Calculated properties

When In-site Hg (Hg_{In}) (next to 9 Al, 4 Cu and 2 In) in orthorhombic CuInAl (space group Amm2) (x_Hg = 8.33%) is calculated with optB88-vdW, the density of states within about 0.4 eV of the Fermi level is 0.338 states/eV per atom. We ran SCAN on trigonal InGa2SbBi2 (space group P3m1) and found that its density of states within about 0.4 eV of the Fermi level is 0.105 states/eV per atom. We ran DFT-PBE on orthorhombic Zr4CN3 (space group Cmmm) and found that its density of states within about 0.4 eV of the Fermi level is 0.296 states/eV per atom. When TiV3O8 (space group P2/m) is calculated with DFT-r2SCAN, the density of states within about 0.4 eV of the Fermi level is 0.392 states/eV per atom, the spin polarisation near the Fermi level is 99.52 % and the largest spin moment on one atom is 1.253 μB. We ran r2SCAN+rVV10 on Co-site Zn (Zn_{Co}) in fluorite-type cobalt disilicide (space group Fm-3m) (sublattice concentration 1/8) and found that its density of states within about 0.4 eV of the Fermi level is 0.234 states/eV per atom. We ran LAK on Al substituting for Ge in Hf5Ge3 (space group P63/mcm) (8.33% Al) and found that its density of states within about 0.4 eV of the Fermi level is 0.463 states/eV per atom. When 1T-TaSe2 (space group P-3m1) (under -3% of biaxial strain in the (0001) plane) is calculated with LDA (VWN), the density of states within about 0.4 eV of the Fermi level is 0.445 states/eV per atom. We ran DFT-PBEsol on Ni-site Fe (Fe_{Ni}) in tetragonal Co3NiSi8 (space group I4/mmm) (sublattice concentration 1/4) and found that its density of states within about 0.4 eV of the Fermi level is 0.325 states/eV per atom. We ran DFT-r2SCAN on P-site Cl (Cl_{P}) (site 3 of 3) in orthorhombic Sr2Cu6P5 (space group Fmmm) (sublattice concentration 1/10) and found that its density of states within about 0.4 eV of the Fermi level is 0.271 states/eV per atom. When tetragonal CuBiOTe (space group P4/nmm) is calculated with DFT-r2SCAN, the density of states within about 0.4 eV of the Fermi level is 0.094 states/eV per atom. We ran DFT (LDA) on an atomically thin sheet of NbS2 (niobium disulfide) and found that its density of states within about 0.4 eV of the Fermi level is 0.498 states/eV per atom. When P-site Te (Te_{P}) in NiAs-type aluminum phosphide (space group P63/mmc) (-0.5% biaxial strain in the (0001) plane, 1/36 doping) is calculated with DFT-r2SCAN (remark: doubtful), the density of states within about 0.4 eV of the Fermi level is 0.110 states/eV per atom. When TaWMo2S8 (space group Pmm2) is calculated with DFT (LDA), the density of states within about 0.4 eV of the Fermi level is 0.281 states/eV per atom. When Ag-site Pb (Pb_{Ag}) (site 1 of 2) in orthorhombic Ag3Sb (space group Pmmn) (x_Pb = 16.7%) is calculated with DFT-PBE, the density of states within about 0.4 eV of the Fermi level is 0.312 states/eV per atom. We ran DFT-PBE on Ti-site Hf (Hf_{Ti}) in tetragonal Sr2TiTaO6 (space group P4/mmm) (sublattice concentration 1/4) and found that its density of states within about 0.4 eV of the Fermi level is 0.212 states/eV per atom. We ran DFT-PBEsol on O-site N (N_{O}) (site 3 of 3) in monoclinic RuIr3O8 (space group C2/m) (x_N = 12.5%) and found that its density of states within about 0.4 eV of the Fermi level is 0.451 states/eV per atom. We ran DFT-PBEsol on Se-site P (P_{Se}) in a sheet of FeSe (iron(II) selenide) (x_P = 5.56%) (remark: doubtful) and found that its density of states within about 0.4 eV of the Fermi level is 0.765 states/eV per atom. We ran DFT-r2SCAN on a neutral interstitial Li atom (Li_{i}) in tetragonal WCrO4 (space group P-421m) (cell size N_atoms = 24) (remark: doubtful: the average over energy may be far from the value at the Fermi level itself, and can even change the other way) and found that its density of states within about 0.4 eV of the Fermi level is 0.202 states/eV per atom and its spin polarisation near the Fermi level is 33.32 %. We ran DFT-PBEsol on Mg-site Cu (Cu_{Mg}) in rhombohedral Mg2Mn3AlSe8 (space group R-3m) (sublattice concentration 1/4) and found that its density of states within about 0.4 eV of the Fermi level is 0.403 states/eV per atom, its spin polarisation near the Fermi level is 34.18 %, its net spin moment of the cell is 22.51 μB and its largest spin moment on one atom is 3.590 μB. We ran LDA (VWN) on trigonal ordered Hf0.5Ti0.5Se2 (space group P-3m1) and found that its density of states within about 0.4 eV of the Fermi level is 0.306 states/eV per atom. When W-site Mn (Mn_{W}) (site 1 of 2) in monoclinic ordered W0.75Mo0.25Si2 (space group P2/m) (sublattice concentration 1/6) is calculated with DFT-PBEsol, the density of states within about 0.4 eV of the Fermi level is 0.174 states/eV per atom, the spin polarisation near the Fermi level is 18.10 %, the net spin moment of the cell is 0.665 μB and the largest spin moment on one atom is 0.694 μB. We ran WC on TiNbC2 (space group R-3m) and found that its density of states within about 0.4 eV of the Fermi level is 0.321 states/eV per atom. When Se-site Sb (Sb_{Se}) in tetragonal In2Fe2CSe (space group P4mm) (sublattice concentration 1/4) is calculated with DFT-PBE, the density of states within about 0.4 eV of the Fermi level is 0.630 states/eV per atom. We ran DFT-r2SCAN on Zr substituting for Ti in TiSi (space group Cmmm) (1 in 16) and found that its density of states within about 0.4 eV of the Fermi level is 0.562 states/eV per atom.